Computed values

La2TeH4 (R-3m) | MACE-MPA-0 (machine-learned potential) (remark: without LO-TO splitting) | maximum zone-center phonon frequency (no LO-TO splitting) 998 cm-1
ScNiCoIn (F-43m), at the lattice parameters of ScIrCoIn | r²SCAN (remark: without LO-TO splitting) | maximum zone-center phonon frequency (no LO-TO splitting) 243 cm-1